Calculated properties

amorphous Ga2O3, reaction Ga-O + H2O → Ga-OH + H-O of one molecule with one Ga-O bond, at one 1.89 Å bond picked for a low transition state, with the attacked Ga bonded to 5 O, and the leaving O to 3 Ga at angles of 103° and 118° to the bond, in the product / r²SCAN+rVV10 (remark: a learned potential made the glass; other bonds change too) / r(Ga_attacked–O_leaving): 3.26 angstrom / interatomic distance from the attacked Ga center to the O of the reacting molecule: 1.89 angstrom / O(molecule)–H(transferred) distance: 1.43 angstrom / interatomic distance between the departing O and the migrating H: 1.05 angstrom
amorphous-phase InGaZnO4, reaction Ga-O + HF → Ga-F + H-O of one molecule with one Ga-O bond, at one 2 Å bond picked for a low transition state, with the attacked Ga bonded to 5 O, and the leaving O to 2 Ga and 2 In at angles of 93°, 100° and 121° to the bond, in the product / r²SCAN+rVV10 (remark: a learned potential made the glass; other bonds change too; the molecule splits at another bond first; the attacked bond doesn't fully break) / r(Ga_attacked–O_leaving): 2.37 angstrom / interatomic distance from the attacked Ga center to the F of the reacting molecule: 2.18 angstrom / F(molecule)–H(transferred) distance: 1.70 angstrom / interatomic distance between the departing O and the migrating H: 0.99 angstrom